DFT results

rhombohedral B$_4$C (space group #166) by LAK -> enthalpy of formation -0.08 eV atom⁻¹; vs measured: formation enthalpy = -71.1 kJ/mol (298.15 K)
Cr$_4$Cs$_2$O$_7$ (space group #8) by r²SCAN -> magnetization M 0.92 μB per atom
maricite MnNaPO$_4$, (100) biaxial strain, ε = -1% by r²SCAN (remark: not the ground state) -> largest local spin magnetic moment μ$_{spin}$ 4.199 μB, energy relative to the unstrained structure 1.049 meV/atom, half-trace of the in-plane stress tensor (compression negative) -1.431 GPa
ordered Hg$_{0.5}$Cd$_{0.5}$Se (space group #186) by AM05 -> calculated bandgap energy 0.00 eV